Compound & Space group & Case & Functional & Result \\
\hline
In3 Sn5 & Pmmm & neutral native tin interstitial, supercell of 32 atoms & GGA-PBEsol & density of states within about 0.4 eV of the Fermi energy 0.508 states/eV per atom \\
Hf2 Mg1 Ni9 & P4/mmm & - & SCAN+rVV10 & density of states within about 0.4 eV of the Fermi energy 0.571 states/eV per atom; spin polarization P close to the Fermi level -37.59 %; maximum spin magnetic moment on a single atom 0.540 Bohr magnetons \\